Calculated properties

| Crystal | Space group | System | Functional | Result |
|---|---|---|---|---|
| Mg3P2 | Pn-3m | +1.5% biaxial strain in the (111) plane | SevenNet-0 (machine-learned potential) | E(ε) − E(0) 3.344 meV/atom; half-trace of the in-plane stress tensor (compression negative) 1.562 GPa |
| LaAgSTe | P21/c, no. 14 | biaxially strained by +1.6% in the (010) plane, cell otherwise fixed | MACE-MPA-0 (machine-learned potential) | E(ε) − E(0) 4.647 meV/atom; half-trace of the in-plane stress tensor (compression negative) 1.734 GPa |
| MgZnO2 | P3m1, no. 156 | -1.5% (11-20) biaxial strain | rigid-ion Morse (force field) | E(ε) − E(0) 1.979 meV/atom; half-trace of the in-plane stress tensor (compression negative) -1.683 GPa |
| K4ZnP2 | C2221, no. 20 | +1.5% (001) biaxial strain | GGA-PBEsol | E(ε) − E(0) 1.203 meV/atom; half-trace of the in-plane stress tensor (compression negative) 0.693 GPa |
| WMoN2 | C2/m, no. 12 | uniaxial strain ∥ [010]: +0.5% | MACE-MPA-0 (machine-learned potential) | E(ε) − E(0) 0.415 meV/atom; uniaxial stress (+ tensile, − compressive) 2.680 GPa |
| HfZrO4 | Pc | -0.5% biaxial strain in the (001) plane | PET-OMat-S (machine-learned potential) | E(ε) − E(0) 0.750 meV/atom; half-trace of the in-plane stress tensor (compression negative) -2.121 GPa |
| CdSnSb2 | I-42d | -0.75% biaxial strain in the (001) plane | GGA-PBEsol | E(ε) − E(0) 0.811 meV/atom; half-trace of the in-plane stress tensor (compression negative) -0.388 GPa |
| SnGe5N8 | R-3m, no. 166 | +2% strain along the [1-100] axis, no transverse cell relaxation | GGA-PBE | E(ε) − E(0) 5.178 meV/atom; uniaxial stress (+ tensile, − compressive) 7.800 GPa |